DFT results

formula, space group, method, result
GeNiY, No. 109, r²SCAN, theoretical density 6.50 g/cm^3; ΔE vs. competing phases 24 meV per atom; atomisation energy per atom 5.02 eV/atom; density of states at the Fermi energy 0.62 per eV per atom
Br2Cl4Cs2PbSn, No. 11, r2SCAN+rVV10, theoretical density 4.41 g/cm^3; atomisation energy per atom 3.28 eV/atom
Sc4Se4S, I4/m, r²SCAN, theoretical density 4.52 g/cm^3; ΔE vs. competing phases 25 meV per atom; atomisation energy per atom 5.22 eV/atom; density of states at the Fermi energy 0.46 per eV per atom
AlBr6LiNi, No. 149, r²SCAN, theoretical density 4.30 g/cm^3; ΔE vs. competing phases 71 meV per atom; atomisation energy per atom 3.11 eV/atom
As4BeMgSn2, No. 82, r2SCAN+rVV10, theoretical density 4.82 g/cm^3; ΔE vs. competing phases 23 meV per atom; atomisation energy per atom 3.41 eV/atom
BBeFH4, No. 36, r2SCAN+rVV10, theoretical density 1.10 g/cm^3; ΔE vs. competing phases 33 meV per atom; atomisation energy per atom 3.73 eV/atom
BiGeLaMgO6, No. 146, r2SCAN+U, theoretical density 7.60 g/cm^3
AgAlTe4Zn2, No. 121, r²SCAN, theoretical density 5.43 g/cm^3; ΔE vs. competing phases 5 meV per atom; atomisation energy per atom 2.81 eV/atom
AsCa2PtTe, No. 194, r²SCAN, theoretical density 6.25 g/cm^3; ΔE vs. competing phases 59 meV per atom; atomisation energy per atom 4.40 eV/atom; density of states at the Fermi energy 0.42 per eV per atom
Ba2CaLi2N6Si2Sr, No. 9, r²SCAN, theoretical density 4.26 g/cm^3; atomisation energy per atom 4.61 eV/atom
W4Pd2C3, P63/mmc, r²SCAN, theoretical density 15.00 g/cm^3; ΔE vs. competing phases 44 meV per atom; atomisation energy per atom 7.09 eV/atom; density of states at the Fermi energy 0.49 per eV per atom
La2O2Te (lanthanum oxytelluride), No. 139, r2SCAN+rVV10, theoretical density 6.57 g/cm^3; ΔE vs. competing phases -220 meV per atom; atomisation energy per atom 6.67 eV/atom
Au2MoTi2, No. 139, r²SCAN, theoretical density 11.83 g/cm^3; ΔE vs. competing phases -4 meV per atom; atomisation energy per atom 4.77 eV/atom; density of states at the Fermi energy 0.67 per eV per atom
B8CoMn, No. 10, r²SCAN, theoretical density 4.62 g/cm^3; ΔE vs. competing phases 47 meV per atom; atomisation energy per atom 5.88 eV/atom; density of states at the Fermi energy 0.20 per eV per atom
Hf4AsN4Te, Pmmm, r²SCAN, theoretical density 8.80 g/cm^3; atomisation energy per atom 6.54 eV/atom; density of states at the Fermi energy 0.07 per eV per atom
AgGaS4Si, No. 82, r²SCAN, theoretical density 3.68 g/cm^3; ΔE vs. competing phases 6 meV per atom; atomisation energy per atom 3.85 eV/atom